Relaxed structures from a DFT study of Rh on Pt's site beside a vacancy of Se in free-standing monolayer 1T-PtSe2

They can include metastable forms and reference structures, such as a clean host or a free molecule. Learned potentials proposed many of the starting structures, and made any amorphous part.

A slab (Pt24RhSe49, charge -2, net moment 1 μB), relaxed in r2SCAN+rVV10:
74
Lattice="18.4222 0 0 -9.2111 15.9541 0 0 0 19" pbc="T T F"
Se 3.824 4.319 8.095
Se 14.596 4.319 8.096
Se 1.815 1.042 8.187
Se 16.606 1.042 8.188
Se 5.529 1.068 8.198
Se 9.211 1.083 8.219
Se 12.892 1.068 8.199
Se -0.001 4.19 8.173
Se 7.388 4.266 8.234
Se 11.033 4.266 8.234
Se -1.855 7.427 8.174
Se 1.853 7.428 8.174
Se 5.55 7.461 8.229
Se 12.871 7.461 8.229
Se -3.704 10.628 8.211
Se -0.001 10.626 8.182
Se 3.703 10.628 8.211
Se -5.543 13.821 8.219
Se -1.848 13.826 8.196
Se 1.847 13.826 8.196
Se 5.542 13.821 8.22
Se 9.21 7.459 8.265
Se 7.378 10.643 8.256
Se 11.042 10.643 8.256
Se 9.21 13.893 8.281
Rh -0.001 0.033 9.477
Pt 3.671 0.007 9.512
Pt 7.365 -0.001 9.526
Pt 11.056 -0.001 9.526
Pt 14.749 0.007 9.513
Pt -1.798 3.139 9.459
Pt 1.796 3.138 9.458
Pt 5.511 3.188 9.525
Pt 12.909 3.188 9.526
Pt -0.001 6.343 9.471
Pt 3.677 6.356 9.51
Pt 14.743 6.356 9.51
Pt -1.842 9.555 9.507
Pt 1.841 9.555 9.507
Pt -3.689 12.763 9.529
Pt -0.001 12.755 9.512
Pt 3.688 12.763 9.53
Pt 9.21 3.188 9.57
Pt 7.365 6.382 9.571
Pt 11.056 6.382 9.571
Pt -5.528 9.579 9.566
Pt 5.526 9.579 9.566
Pt 9.21 9.589 9.592
Pt -7.382 12.798 9.569
Pt 7.381 12.798 9.569
Se 3.622 2.135 10.804
Se 14.799 2.135 10.805
Se -1.819 5.248 10.78
Se 1.818 5.247 10.78
Se -0.001 8.482 10.815
Se -1.836 11.686 10.836
Se 1.835 11.686 10.836
Se -0.001 14.877 10.844
Se 7.342 2.106 10.876
Se 11.079 2.106 10.876
Se 5.503 5.304 10.857
Se 9.21 5.311 10.896
Se 12.918 5.304 10.858
Se -3.662 8.489 10.852
Se 3.66 8.489 10.852
Se 7.358 8.514 10.902
Se 11.063 8.514 10.902
Se -5.515 11.719 10.883
Se 5.514 11.719 10.883
Se 9.21 11.733 10.905
Se -3.679 14.887 10.853
Se 3.677 14.887 10.853
Se -7.39 14.966 10.855
Se 7.389 14.966 10.856

A slab (Pt24RhSe49, charge -2, net moment 1 μB), relaxed in HSE06:
74
Lattice="18.4601 0 0 -9.23 15.9869 0 0 0 19" pbc="T T F"
Se 3.849 4.34 8.113
Se 14.611 4.34 8.114
Se 1.818 1.042 8.224
Se 16.642 1.043 8.223
Se 5.539 1.076 8.223
Se 9.23 1.088 8.237
Se 12.921 1.076 8.223
Se 0 4.199 8.21
Se -1.86 7.444 8.196
Se 1.86 7.444 8.196
Se 0 10.649 8.197
Se -3.713 10.653 8.229
Se 3.713 10.653 8.229
Se -5.556 13.852 8.243
Se -1.853 13.858 8.213
Se 1.853 13.858 8.213
Se 5.556 13.852 8.244
Se 7.408 4.277 8.259
Se 11.053 4.278 8.259
Se 5.564 7.48 8.252
Se 9.23 7.478 8.287
Se 12.896 7.48 8.252
Se 7.396 10.667 8.278
Se 11.064 10.666 8.278
Se 9.23 13.922 8.31
Rh 0 0.02 9.497
Pt 3.681 0.008 9.519
Pt 7.381 0.001 9.524
Pt 11.079 0.001 9.524
Pt 14.78 0.009 9.519
Pt -1.806 3.151 9.47
Pt 1.806 3.15 9.47
Pt 5.53 3.199 9.528
Pt 12.93 3.199 9.529
Pt 0 6.359 9.474
Pt 3.691 6.377 9.512
Pt 14.769 6.378 9.512
Pt -1.845 9.579 9.503
Pt 1.845 9.579 9.503
Pt -3.695 12.792 9.527
Pt 0 12.784 9.505
Pt 3.695 12.792 9.527
Pt 9.23 3.197 9.572
Pt 7.382 6.399 9.574
Pt 11.078 6.399 9.574
Pt -5.538 9.602 9.566
Pt 5.539 9.602 9.566
Pt 9.23 9.609 9.594
Pt -7.395 12.822 9.572
Pt 7.395 12.822 9.572
Se 3.644 2.14 10.788
Se 14.816 2.141 10.789
Se -1.829 5.271 10.76
Se 1.829 5.271 10.76
Se 5.518 5.32 10.839
Se 12.942 5.321 10.839
Se -3.668 8.517 10.832
Se 0 8.508 10.79
Se 3.668 8.517 10.832
Se -1.837 11.714 10.808
Se 1.837 11.714 10.809
Se -3.681 14.918 10.831
Se 0 14.908 10.818
Se 3.681 14.919 10.831
Se -7.396 14.986 10.843
Se 7.396 14.986 10.843
Se 7.366 2.109 10.856
Se 11.094 2.109 10.856
Se 9.23 5.325 10.878
Se 7.374 8.535 10.883
Se 11.086 8.535 10.883
Se -5.524 11.744 10.859
Se 5.524 11.744 10.86
Se 9.23 11.756 10.887

A slab (Pt24RhSe49, charge +1), relaxed in rev-vdW-DF2:
74
Lattice="18.5935 0 0 -9.2967 16.1024 0 0 0 19" pbc="T T F"
Se 0 4.287 8.149
Se 1.87 1.07 8.183
Se 5.588 1.071 8.177
Se 9.297 1.07 8.198
Se 13.005 1.072 8.177
Se 16.724 1.071 8.185
Se 3.723 4.293 8.194
Se 7.439 4.292 8.18
Se 11.155 4.292 8.18
Se 14.871 4.295 8.195
Se -1.858 7.512 8.164
Se 1.857 7.512 8.164
Se 5.576 7.51 8.172
Se 9.297 7.515 8.171
Se 13.017 7.51 8.172
Se -3.717 10.74 8.182
Se 0 10.739 8.189
Se 3.717 10.74 8.181
Se 7.436 10.744 8.174
Se 11.157 10.743 8.174
Se -5.572 13.964 8.177
Se -1.857 13.959 8.2
Se 1.857 13.959 8.2
Se 5.573 13.965 8.177
Se 9.298 14.027 8.222
Rh 0.001 0.039 9.394
Pt 1.858 3.213 9.419
Pt 16.735 3.214 9.419
Pt 3.726 0.001 9.501
Pt 7.436 0.001 9.521
Pt 11.157 0.001 9.521
Pt 14.868 0.001 9.501
Pt 5.568 3.228 9.498
Pt 9.297 3.218 9.516
Pt 13.026 3.229 9.498
Pt 0 6.434 9.482
Pt 3.716 6.426 9.492
Pt 7.436 6.442 9.501
Pt 11.158 6.442 9.501
Pt 14.877 6.427 9.494
Pt -5.576 9.664 9.503
Pt -1.859 9.657 9.503
Pt 1.86 9.657 9.502
Pt 5.576 9.664 9.502
Pt 9.297 9.669 9.498
Pt -3.722 12.883 9.513
Pt 0 12.88 9.522
Pt 3.723 12.883 9.512
Pt 7.449 12.896 9.49
Pt 11.146 12.896 9.49
Se 3.665 2.156 10.803
Se 7.42 2.16 10.828
Se 11.174 2.16 10.828
Se 14.929 2.156 10.803
Se -1.833 5.323 10.804
Se 1.833 5.323 10.804
Se 5.579 5.373 10.84
Se 9.297 5.377 10.83
Se 13.014 5.374 10.841
Se -3.718 8.568 10.815
Se 0 8.573 10.823
Se 3.718 8.567 10.814
Se 7.44 8.59 10.822
Se 11.153 8.59 10.822
Se -5.594 11.813 10.82
Se -1.865 11.798 10.838
Se 1.865 11.798 10.837
Se 5.594 11.813 10.819
Se 9.297 11.817 10.824
Se -3.721 15.026 10.846
Se 3.722 15.026 10.846
Se -7.493 15.085 10.771
Se 7.494 15.086 10.771
Se 0 15.03 10.851

A slab (Pt24RhSe49, net moment 1 μB), relaxed in rev-vdW-DF2:
74
Lattice="18.5935 0 0 -9.2967 16.1024 0 0 0 19" pbc="T T F"
Se 0 4.279 8.144
Se 1.843 1.066 8.171
Se 5.578 1.076 8.18
Se 9.296 1.08 8.197
Se 13.015 1.076 8.179
Se 16.751 1.066 8.17
Se 3.722 4.292 8.181
Se 7.44 4.293 8.204
Se 11.153 4.293 8.203
Se 14.872 4.292 8.181
Se -1.861 7.51 8.161
Se 1.861 7.509 8.161
Se 5.582 7.511 8.192
Se 9.297 7.516 8.207
Se 13.012 7.511 8.191
Se -3.725 10.737 8.183
Se 0 10.737 8.178
Se 3.725 10.737 8.183
Se 7.442 10.745 8.2
Se 11.151 10.744 8.2
Se -5.586 13.964 8.185
Se -1.862 13.962 8.19
Se 1.861 13.962 8.19
Se 5.586 13.964 8.185
Se 9.297 14.042 8.245
Rh 0 0.046 9.448
Pt -1.825 3.202 9.432
Pt 1.825 3.201 9.434
Pt 3.708 0.006 9.498
Pt 7.433 0.003 9.516
Pt 11.161 0.003 9.515
Pt 14.886 0.006 9.497
Pt 5.552 3.222 9.51
Pt 9.297 3.217 9.534
Pt 13.042 3.222 9.508
Pt -3.707 6.419 9.497
Pt 0 6.43 9.474
Pt 3.707 6.419 9.498
Pt 7.433 6.439 9.529
Pt 11.16 6.439 9.528
Pt -5.576 9.665 9.519
Pt -1.86 9.657 9.497
Pt 1.86 9.657 9.497
Pt 5.576 9.665 9.519
Pt 9.297 9.672 9.53
Pt -7.452 12.908 9.514
Pt -3.725 12.886 9.509
Pt 0 12.882 9.509
Pt 3.725 12.886 9.508
Pt 7.452 12.908 9.514
Se 3.647 2.149 10.811
Se 14.946 2.149 10.81
Se 7.415 2.152 10.837
Se 11.179 2.151 10.836
Se -1.824 5.322 10.805
Se 1.824 5.323 10.806
Se 5.563 5.365 10.847
Se 13.031 5.365 10.847
Se -3.71 8.568 10.819
Se 0 8.575 10.814
Se 3.71 8.568 10.819
Se 7.434 8.591 10.848
Se 11.159 8.591 10.848
Se -5.585 11.817 10.831
Se -1.862 11.801 10.827
Se 1.862 11.802 10.827
Se 5.585 11.817 10.831
Se 9.297 11.828 10.849
Se -3.725 15.03 10.838
Se 0 15.029 10.839
Se 3.725 15.03 10.837
Se -7.479 15.092 10.808
Se 7.479 15.092 10.807
Se 9.297 5.371 10.856

A slab (Pt24RhSe49, charge -1), relaxed in rev-vdW-DF2:
74
Lattice="18.5935 0 0 -9.2967 16.1024 0 0 0 19" pbc="T T F"
Se 1.829 1.063 8.141
Se 16.765 1.063 8.139
Se 0.001 4.272 8.121
Se 5.574 1.083 8.174
Se 9.297 1.091 8.195
Se 13.019 1.083 8.173
Se 3.735 4.3 8.154
Se 7.447 4.297 8.221
Se 11.146 4.297 8.221
Se 14.859 4.299 8.154
Se -1.867 7.509 8.151
Se 1.867 7.509 8.152
Se 5.59 7.516 8.207
Se 9.297 7.517 8.24
Se 13.004 7.516 8.206
Se -3.734 10.734 8.182
Se 0 10.736 8.165
Se 3.734 10.734 8.183
Se 7.446 10.74 8.219
Se 11.148 10.74 8.218
Se -5.594 13.96 8.181
Se -1.865 13.964 8.177
Se 1.864 13.964 8.176
Se 5.594 13.96 8.18
Se 9.297 14.039 8.24
Rh 0 0.06 9.434
Pt -1.794 3.188 9.417
Pt 1.793 3.187 9.42
Pt 3.696 0.011 9.479
Pt 7.43 0.005 9.506
Pt 11.164 0.005 9.505
Pt 14.898 0.011 9.478
Pt 5.538 3.217 9.514
Pt 9.297 3.218 9.55
Pt 13.055 3.217 9.512
Pt -3.699 6.414 9.497
Pt 0 6.424 9.453
Pt 3.699 6.414 9.498
Pt -5.577 9.666 9.532
Pt -1.86 9.656 9.487
Pt 1.86 9.656 9.487
Pt 5.577 9.666 9.533
Pt -7.454 12.92 9.524
Pt -3.727 12.889 9.501
Pt 0 12.884 9.494
Pt 3.727 12.889 9.5
Pt 7.454 12.92 9.524
Pt 7.43 6.438 9.552
Pt 11.163 6.438 9.552
Pt 9.297 9.676 9.556
Se 3.627 2.145 10.799
Se 7.41 2.142 10.844
Se 11.184 2.142 10.843
Se 14.967 2.144 10.798
Se -1.814 5.312 10.788
Se 1.815 5.313 10.789
Se 5.547 5.357 10.849
Se 13.047 5.356 10.848
Se -3.7 8.569 10.823
Se 0 8.572 10.799
Se 3.7 8.57 10.824
Se -5.578 11.825 10.839
Se -1.859 11.804 10.815
Se 1.859 11.805 10.815
Se 5.578 11.826 10.839
Se -3.728 15.034 10.824
Se 0 15.027 10.826
Se 3.728 15.035 10.823
Se -7.477 15.11 10.811
Se 7.476 15.11 10.811
Se 9.297 5.366 10.879
Se 7.429 8.594 10.872
Se 11.165 8.594 10.871
Se 9.296 11.843 10.862

A slab (Pt24RhSe49, charge -2, net moment 1 μB), relaxed in rev-vdW-DF2:
74
Lattice="18.5935 0 0 -9.2967 16.1024 0 0 0 19" pbc="T T F"
Se 3.849 4.355 8.1
Se 14.744 4.355 8.101
Se 1.829 1.054 8.18
Se 5.58 1.081 8.195
Se 9.297 1.096 8.218
Se 13.013 1.081 8.196
Se 16.764 1.054 8.181
Se -0.001 4.237 8.161
Se 7.453 4.309 8.23
Se 11.141 4.309 8.23
Se -1.871 7.501 8.169
Se 1.871 7.501 8.169
Se 5.601 7.531 8.225
Se 12.993 7.531 8.225
Se -3.738 10.731 8.207
Se 0 10.729 8.179
Se 3.738 10.732 8.207
Se -5.594 13.955 8.214
Se -1.864 13.959 8.193
Se 1.865 13.959 8.194
Se 5.594 13.955 8.214
Se 9.297 7.531 8.26
Se 7.446 10.745 8.25
Se 11.147 10.745 8.25
Se 9.297 14.032 8.274
Pt 1.811 3.171 9.449
Rh 0 0.043 9.471
Pt 3.705 0.01 9.508
Pt 7.434 0.002 9.525
Pt 11.16 0.002 9.525
Pt 14.889 0.01 9.509
Pt -1.812 3.172 9.45
Pt 5.561 3.22 9.525
Pt 13.032 3.22 9.525
Pt 0 6.407 9.467
Pt 3.71 6.417 9.508
Pt 14.883 6.417 9.508
Pt -1.859 9.648 9.503
Pt 1.859 9.648 9.504
Pt -3.724 12.885 9.526
Pt 0 12.878 9.511
Pt 3.724 12.885 9.527
Pt 9.297 3.221 9.569
Pt 7.434 6.444 9.568
Pt 11.159 6.444 9.569
Pt -5.578 9.672 9.563
Pt 5.578 9.672 9.563
Pt 9.297 9.681 9.587
Pt -7.451 12.922 9.563
Pt 7.451 12.922 9.563
Se 3.651 2.157 10.803
Se 14.942 2.157 10.803
Se -1.833 5.299 10.778
Se 1.833 5.299 10.778
Se -3.696 8.57 10.849
Se 0 8.564 10.812
Se 3.696 8.569 10.849
Se -1.854 11.798 10.834
Se 1.854 11.798 10.834
Se 0 15.02 10.844
Se -7.467 15.114 10.848
Se 7.467 15.114 10.848
Se 7.407 2.129 10.875
Se 11.187 2.129 10.876
Se 5.554 5.357 10.857
Se 9.297 5.364 10.894
Se 13.04 5.357 10.858
Se 7.428 8.597 10.899
Se 11.165 8.597 10.899
Se -5.569 11.834 10.88
Se 5.57 11.834 10.88
Se 9.297 11.846 10.9
Se -3.715 15.03 10.851
Se 3.715 15.03 10.852
